DFT results

rev-vdW-DF2 run on Pd in place of one Si atom 0.5 Å below the Si-terminated tetragonal WSi2(112) surface finished: height of Pd above the clean surface's top atoms = -0.10 Å, displacement of Pd from the lattice site = 0.43 Å, distance from Pd to the nearest Si = 2.39 Å, distance from Pd to the nearest W = 2.80 Å, Bader charge of Pd = -0.62 e, largest displacement of a host atom = 0.34 Å
rev-vdW-DF2 run on Pd in place of one Si atom 5.4 Å below the Si-terminated C49-TiSi2(021) surface, axes a < c < b (remark: the real surface would probably be partly covered by its own adatoms) finished: height of Pd above the clean surface's top atoms = -5.47 Å, displacement of Pd from the lattice site = 0.17 Å, distance from Pd to the nearest Si = 2.40 Å, distance from Pd to the nearest Ti = 2.66 Å, Bader charge of Pd = -1.06 e, largest displacement of a host atom = 0.16 Å